First-principles data

PBEsol gives MgNa2GeO4 in C2/m an average bond length from Na to its 6 closest atoms of 2.370 Å.